DFT results

When Lu2Pd2Pb in No. 127 is calculated with r²SCAN, the electrons per atom (filled shells, Pb 6s) is 1.5, the band centre from the Fermi level (filled shells, Pb 6s) is -8.95 eV, the electrons per atom (filled shells, Pb 6p) is 2.8 and the band centre from the Fermi level (filled shells, Pb 6p) is -2.73 eV.
When MgHgSe2 in P-4m2 is calculated with r²SCAN+rVV10, the electrons per atom (filled shells, Hg 5d) is 10, the band centre from the valence band top (filled shells, Hg 5d) is -6.15 eV, the electrons per atom (filled shells, Se 4p) is 5.2 and the band centre from the valence band top (filled shells, Se 4p) is -1.97 eV.
When Bi2CdPtO6 in No. 146 is calculated with r²SCAN, the electrons per atom (filled shells, Pt 5d) is 7.6, the band centre from the valence band top (filled shells, Pt 5d) is -3.80 eV, the electrons per atom (filled shells, O 2p) is 5.0 and the band centre from the valence band top (filled shells, O 2p) is -3.51 eV.
We ran r²SCAN+rVV10 on CaPb2SnCl8 in No. 10 and found that its electrons per atom (filled shells, Pb 6s) is 2.0, its band centre from the valence band top (filled shells, Pb 6s) is -6.58 eV, its electrons per atom (filled shells, Pb 6p) is 1.2, its electrons per atom (filled shells, Sn 5s) is 2.0, its band centre from the valence band top (filled shells, Sn 5s) is -4.52 eV and its electrons per atom (filled shells, Sn 5p) is 1.3.